First-principles data

Compound; Method; Remark; E_mig [eV]
diffusion of the interstitial F in bulk tetragonal MoSi2; DFT (r2SCAN); this method missed its lab check; 0.47